DFT results

r2SCAN+rVV10 gives polar orthorhombic (Pca21) Hf0.5Zr0.5O2 with Be on 3.12% of the cation sites and compensating vacancies on 1.56% of the O sites (clamped to the polar phase's (001) plane at +2% biaxial strain, in its own lowest orientation, one quasi-random Zr16Hf15BeO63 cell) a Q_Bader(Be), mean of 1.76 e, a Q_Bader(Hf), mean of 2.73 e, a Q_Bader(Zr), mean of 2.69 e and a Q_Bader(O), mean of -1.36 e.